Calculated properties

H3PO4-induced splitting of Ga(OH)2(H2O)-PH2 (GaP model cluster) at its Ga–P bond under aqueous conditions, 2 added explicit waters, c(etchant) = 1 mol/L, via initial addition of the new group to the metal by ωB97M-V/SMD//B3LYP-D4 (remark: this method missed its lab check; includes the metal's uptake of water; the metal may hold too few waters) → ΔEel(separated reactants → product complex) -89.2 kJ mol⁻¹
Si–O scission in Si(OH)F2-OH by H2PO4⁻(aq), microsolvated by 3 extra waters, 1 mol/L etchant, associative route by ωB97M-V/SMD//B3LYP-D4 (remark: this method missed its lab check) → ΔEel(separated reactants → product complex) -51.0 kJ mol⁻¹
Si–N bond rupture upon H3PO4 attack on the silicon nitride model compound Si(NH2)2(OH)-NHSiH3 in aqueous media, microsolvated by 6 extra waters, 1 mol/L etchant, associative route by ωB97M-V/SMD//B3LYP-D4 (remark: this method missed its lab check) → ΔEel(separated reactants → product complex) -181.5 kJ mol⁻¹
splitting of the Si–Si bond of the SiGe model cluster Si(OH)3-Si(SiH3)2GeH3 in water with HF2⁻ as the etching species, microsolvated by 3 extra waters, 1 mol/L etchant, associative route by ωB97M-V/SMD//B3LYP-D4 (remark: this method missed its lab check) → ΔEel(separated reactants → product complex) -169.3 kJ mol⁻¹